r²SCAN+rVV10 run on TiSi₂O₆ in non-crystalline form, one Ar atom, at one cell's lowest site, centred 3.26 Å from the nearest atom of the undisturbed glass, closest contact Ar to O 3.33 Å, at rest (remark: a learned potential made the glass; bonds of the glass change) finished: Ar Bader charge = 0.00 e, largest atomic displacement u_max (glass atoms only) = 0.71 angstrom, deformation energy of the glass = 0.02 eV
r2SCAN run on cubic AlSc (space group Pm-3m), Ar bound to the Al vacancy, Ar next to 8 Sc and 1 Al finished: Bader charge on Ar = -0.37 e, Bader atomic volume of argon = 18.4 Å³
r2SCAN run on hexagonal tantalum nitride (space group P-6m2), diffusion of interstitial argon, at rest Ar takes a site of N and pushes that atom out, at the highest saddle for diffusion along [001], Ar next to 3 N and 6 Ta finished: Bader charge on Ar = -0.57 e, Bader atomic volume of argon = 10.4 Å³
r²SCAN+rVV10 run on amorphous HfAl2O5, one Ar atom, at one cell's lowest site, centred 0.64 Å from the nearest atom of the undisturbed glass, closest contact Ar to Al 2.63 Å, at rest (remark: a learned potential made the glass; bonds of the glass change) finished: Ar Bader charge = -0.04 e, largest atomic displacement u_max (glass atoms only) = 2.78 angstrom, deformation energy of the glass = 0.46 eV, residual strain energy after gas removal = 0.14 eV
r2SCAN run on cubic titanium carbide (space group Fm-3m), Ar bound to the Ti vacancy, Ar next to 5 Ti and 9 C, host C displaced off the lattice sites finished: Bader charge on Ar = -0.19 e, Bader atomic volume of argon = 14.6 Å³
r²SCAN+rVV10 run on hydrogenated silicon-rich silicon nitride (SRN, a-SiN:H, H atomic fraction 13%) represented by Si₅₂N₅₆H₁₆, one Ar atom, at one cell's lowest site, centred 2.22 Å from the nearest atom of the undisturbed glass, closest contact Ar to H 2.39 Å, at rest (remark: the glass is a bond-switching model) finished: Ar Bader charge = -0.03 e, largest atomic displacement u_max (glass atoms only) = 0.22 angstrom, deformation energy of the glass = 0.06 eV